crystal, symmetry, theory, remark, net magnetic moment μ [μB/atom]
Li4V7O12, "C2/m, monoclinic", r2SCAN+U, -, 0.00
SrNdInO4, I4mm, r²SCAN, 4f moments left out, 0.00
LaCO, "C2/m, monoclinic", r2SCANh, -, 0.00
Cs8NaAu6, "R-3, rhombohedral", r²SCAN, -, 0.00